Within r2SCAN+rVV10, a statistically disordered mixed crystal of Ga₀.₆₃₃Mn₀.₃₆₇Sb (F4̄3m, #216) is found to have a formation energy from the elements of -0.06 eV/atom.

A random alloy of Cd0.75Zn0.25SnAs2 (I-42d) was studied in r2SCAN+rVV10, where its formation energy from the elements equals -0.19 eV/atom.

Within r²SCAN, tetragonal Ba₄HfTi₃O₁₂ (barium hafnium titanium oxide) (I4mm, #107) is found to have a formation energy from the elements of -3.46 eV/atom.

trigonal S₂Te (P3̄m1, #164) was studied in r2SCAN+rVV10, where its formation energy from the elements equals 0.09 eV/atom.